[PBEsol on r2SCAN+rVV10 geometries] 8-formula-unit BaTiO₃ perovskite supercell with 1 Ge substituted for Ti, stress-free, space group R3m, pseudocubic axes a ≤ b ≤ c (remark: not checked against measurements): average a-axis dynamical effective charge of germanium = 5.41 e, mean germanium dynamical effective charge along the b axis = 5.41 e, average Born effective charge of Ge along the c axis = 5.41 e, average a-axis dynamical effective charge of oxygen = -3.00 e, mean oxygen dynamical effective charge along the b axis = -3.00 e, average Born effective charge of O along the c axis = -3.00 e